{"formula": "ZnWSe4", "sg": "#30", "xc": "r²SCAN", "electronic DOS in a window of about ±0.4 eV centered on the Fermi energy [states/eV per atom]": 0.357}
{"formula": "TiAg3Zn12", "sg": "#123", "case": "Al substituting for Zn (Al(Zn)) (site 2 of 5), Al doping level: 8.33%", "xc": "HSE", "remark": "doubtful: it relaxed to a cell whose proportions differ from the given one's by over 8%", "electronic DOS in a window of about ±0.4 eV centered on the Fermi energy [states/eV per atom]": 0.248}
{"formula": "shandite Co3Sn2Se2", "sg": "R-3m", "case": "neutral Co vacancy, 28-atom cell", "xc": "r²SCAN", "electronic DOS in a window of about ±0.4 eV centered on the Fermi energy [states/eV per atom]": 0.398, "electron spin polarization in an energy window around EF [%]": -17.72, "maximum site-projected spin moment [μ_B]": 1.532}
{"formula": "ordered Pt3Ge1.5Si0.5", "sg": "#12", "case": "neutral Pt vacancy (V(Pt)) (next to 3 Ge, 4 Pt and 2 Si), supercell size: 30 atoms", "xc": "HSE", "electronic DOS in a window of about ±0.4 eV centered on the Fermi energy [states/eV per atom]": 0.282}
{"formula": "Ca5SbP2", "sg": "Fmmm", "case": "Bi substituting for P, 1 in 8", "xc": "MVS", "electronic DOS in a window of about ±0.4 eV centered on the Fermi energy [states/eV per atom]": 0.276}
{"formula": "ZrCu2Sn", "sg": "P63/mmc", "case": "Hf substituting for Zr, 1 in 8", "xc": "GGA-PBEsol", "electronic DOS in a window of about ±0.4 eV centered on the Fermi energy [states/eV per atom]": 0.301}
{"formula": "CsCl-type CoSi", "sg": "#221", "case": "In substituting for Co (In(Co)), In doping level: 6.25%", "xc": "GGA-PBEsol", "electronic DOS in a window of about ±0.4 eV centered on the Fermi energy [states/eV per atom]": 0.741, "electron spin polarization in an energy window around EF [%]": -20.93, "maximum site-projected spin moment [μ_B]": 0.484}
{"formula": "Mn2CuGe", "sg": "#123", "xc": "DFT-LDA", "electronic DOS in a window of about ±0.4 eV centered on the Fermi energy [states/eV per atom]": 0.713, "electron spin polarization in an energy window around EF [%]": -22.88, "maximum site-projected spin moment [μ_B]": 2.599}